Computed values

Formula & Symmetry & System & Functional & Remark & Result \\
\hline
gas-phase fragmentation of PHCl⁺ to H⁺ and neutral PCl & - & - & ωB97M-V//ωB97X-D3(BJ) & not checked against measurements & dissociation energy at 0 K 7.57 eV \\
SiH(CH3)3 adsorbed on Ir(111) precovered with 7.8 CH3 per nm² & - & 1.03 nm² cell & RPBE//rev-vdW-DF2 & the same calculation in rev-vdW-DF2 missed its lab check on clean surfaces & E$_{ads}$ (negative if bound) 0.17 eV \\
pseudomorphic Ti on Rh(110) & - & - & r2SCAN+rVV10 & this method missed its lab check on wetting; the slab's magnetism may be an artefact & formation energy per atom of monolayer 1 relative to the unstrained bulk metal (negative = wetting) -1.59 eV; incremental formation energy per atom of layer 2 vs. unstrained bulk metal 0.46 eV; incremental formation energy per atom of layer 3 vs. unstrained bulk metal 0.00 eV; first-monolayer wetting energy per unit area relative to the bulk metal (negative = wetting) -2.51 J m⁻²; energy released per atom on forming the first monolayer from free gas-phase atoms (positive if exothermic) 6.46 eV; overlayer-to-subsurface energy difference per atom, E$_{sub}$ − E$_{surf}$, for the first ML capped by one substrate layer -0.48 eV \\
Ag at the Σ7 (111) twist grain boundary in fcc Cu & - & one solute atom per 1.16 nm² & r2SCAN meta-GGA & this method missed its lab check & minimum segregation energy over all sites, relative to a substitutional site in bulk Cu (negative if bound) -0.18 eV \\
SiH$_4$ adsorbed on the clean GaN(10$\bar{1}$0) surface & - & intact molecule, surface coverage 1.01 nm^-2 & RPA@PBEsol//r2SCAN+rVV10 & not checked against measurements; at best metastable, as a reacted form is lower in r2SCAN+rVV10 & adsorption energy E$_{ads}$ (negative = exothermic) -0.29 eV \\
amorphous In-Ga mixed oxide with a molar In-to-Ga ratio of 2:1 & - & In atom (bonded to 5 O at 2.08 to 2.29 Å), pristine structure from quench run 1 & HSE06 on r2SCAN geometries & such values missed their lab check, which had only other elements; a learned potential made the glass & ¹¹⁵In quadrupole coupling C_Q (eQV_zz/h) -207 MHz \\
loss of a C atom from CCCC* to the Al/Co-terminated CoAl(110) surface, leaving CCC* + C* & - & - & harmonic transition-state theory on r2SCAN+rVV10//rev-vdW-DF2 & the same calculation in rev-vdW-DF2 missed its lab check on barriers; the energy of spin polarization is rev-vdW-DF2's; the program warned about an electronic state; the slab's lower magnetic state isn't used & log10(k$_{rev}$/s⁻¹) at 300 °C, per site at unit coverages 0.0 \\
the bcc W(110) / 45.8 O atoms per nm² / bcc W(110) junction & - & listed from the bottom up, close-packed rows parallel & r2SCAN + Landauer transport & this method missed its lab check on sharp joins of pure metals; an idealized interface; tunneling, so only an order of magnitude; a lower structure may exist & ASR (area-specific resistance) 150 fΩ m²; average probability of electron reflection 99.2 %; Landauer conductance per unit cross-sectional area 0.006629 ×10¹⁵ S/m² \\
Mo2C & Pbcn & r2SCAN structure, axes a < c < b & HSE06 hybrid DFT & - & areal ballistic conductance for transport normal to the (001) plane 0.734 ×10¹⁵ S/m²; areal ballistic conductance for transport normal to the (100) plane 0.724 ×10¹⁵ S/m²; areal ballistic conductance for transport normal to the (010) plane 0.572 ×10¹⁵ S/m²; areal ballistic conductance for transport normal to the (110) plane 0.692 ×10¹⁵ S/m²; areal ballistic conductance for transport normal to the (101) plane 0.745 ×10¹⁵ S/m²; areal ballistic conductance for transport normal to the (011) plane 0.682 ×10¹⁵ S/m² \\
gas-phase reaction Zr(NMe2)3(SH) → Zr(NMe2)3 + SH & - & - & r2SCAN-D4//PBE0-D3(BJ) & not checked against measurements & bond dissociation enthalpy at 298 K 394.5 kJ/mol \\
adsorbed Cu3 cluster on fully passivated Si(100)-(2×1) with one Si–OH and one Si–H bond per dimer and every OH on the same side of the dimer row & - & lowest-energy structure found, unreacted with the surface & DFT (PBEsol) & the same calculation in r2SCAN+rVV10 missed its lab check; an atom lies within the surface; rests on an intact structure that is metastable against reacting with the surface; the flat form isn't level & formation energy per atom with respect to bulk metal 1.22 eV; E$_{bind}$ per atom, free-atom reference (positive = stable) 2.85 eV \\
amorphous HfO2 with 6.7 OH per nm² & - & etch step *Hf + *OH + HI(g) → *Hf-I + H2O(g) (HI turning OH into H2O), 1.19 nm² cell & RPBE//r2SCAN+rVV10 & not checked against measurements; one patch of a glass that a learned potential made & reaction energy from the separated reactants to the separated products -0.32 eV; E$_{rxn}$ at the best site found, isolated reactants to isolated products -0.56 eV; ΔE$_{rxn}$ (separated reactants → adsorbed products, before desorption) -0.48 eV; desorption energy of the product molecule 0.16 eV \\
TiN(001)/m-HfO$_2$(010)/TiN(001) stack & - & Hf atom (bonded to 6 O at 1.98 to 2.40 Å and 1 N at 2.51 Å; 3.7 Å from the defect's centre; 2.7 Å into the monoclinic HfO2(010) from the electrode's outer plane) at Ti on Hf's site (3.3 Å into the monoclinic HfO2(010) from the electrode's outer plane) in a stack & LAK ΔSCF on r2SCAN geometries & atoms' shifts narrowly missed their lab check; one small model of the interface; the stack has a lower, rebuilt form; includes a wider rearrangement of the stack; without the defect, a final state screened by an electron from the metal, up to 1 eV under the poorly screened one; a final state screened by an electron from the metal, up to 1 eV under the poorly screened one; the frozen core made Hf's shifts 21% too large in test molecules & E$_B$(Hf 4f, with defect) − E$_B$(Hf 4f, same atom without defect) 0.51 eV \\
gaseous Mo(iPr)Cl5 & - & name: pentachloro(isopropyl)molybdenum & ωB97M-V without VV10//ωB97X-D3(BJ) & - & permanent electric dipole moment 5.20 D \\
C54 TiSi$_2$ (011) twin boundary with Ag substituting for Si & - & 3.53 solutes/nm², a < b < c setting & PBEsol + Landauer transport & the same calculation in r2SCAN missed its lab check on pure metals' clean boundaries; may not be converged & solute contribution to the specific grain boundary resistance 1.04 fΩ m²; ASR (area-specific resistance) 1.82 fΩ m²; average probability of electron reflection 52.7 %; Landauer conductance per unit cross-sectional area 0.2892 ×10¹⁵ S/m² \\
4H-CSi & P6$_3$mc & As$_\text{C}$ center, 4H, hex. C site, net charge +1, excl. free-carrier scattering, orientation avg. & HSE06 (partly with r2SCAN force constants) + T-matrix and Boltzmann transport & the same calculation in r2SCAN missed its lab check on dopants that give free carriers; the defect's scattering is probably a little low & defect density required to reduce the lattice thermal conductivity by 10% at 300 K 2.3e+18 cm⁻³; defect density required to reduce the lattice thermal conductivity by 50% at 300 K 5.5e+19 cm⁻³ \\